Computed values

Within PBEsol ΔSCF on r2SCAN geometries, the (Mg$_{\mathrm{Hf}}$–S$_{\mathrm{O}}$) defect complex in m-hafnium dioxide (charge 0, on the O site with 3 Hf at 2.04 to 2.14 Å, atom: S with 1 O at 1.70 Å, 3 Hf at 2.50 to 2.65 Å and 1 Mg at 2.66 Å, part of the defect) (remark: such values missed their lab check, which had only other elements) is found to have a ΔE$_B$(S 2p) relative to S_O (q = 0) of 2.37 eV.